Simulation summary

Calculations on SiH₃CH₃(ads) → CH₃(ads) + SiH₃(ads) on Mo₅Si₃(110) with Si termination with r2SCAN+rVV10//rev-vdW-DF2 (remark: not checked against measurements) yield a reaction energy (each species adsorbed separately) of -0.17 eV.
Calculations on the surface reaction CHCCHCCH(ads) + O(ads) → CHCCHCC(ads) + OH(ads) on Ir(100) with optB88-vdW//rev-vdW-DF2 (remark: not checked against measurements) yield a reaction energy (each species adsorbed separately) of 0.28 eV.
Calculations on the elementary step NH₃* ⟶ NH₂* + H* on a Ru(0001) surface precovered with hexafluoroacetylacetonate at 1.3 nm⁻² (1.59 nm² cell, hfac: hexafluoroacetylacetonate) with r2SCAN+rVV10//rev-vdW-DF2 (remark: not checked against measurements) yield a reaction energy (each species adsorbed separately) of 0.19 eV.
Calculations on the etch step (*Si)SiI3 + HI(g) → *SiH + SiI4(g) (HI breaking the last Si-Si back bond; once the site has reacted with 2 HI) on slab of Si(111) whose top-layer atoms are each capped with one H (simulation box with 1.15 nm² in-plane area) with r2SCAN+rVV10 (remark: not checked against measurements; may include the relief of strain in an etched pit; other bonds change too; the product probably lies well above its usual form) yield a reaction energy (from the separated reactants to the separated products) of -0.49 eV.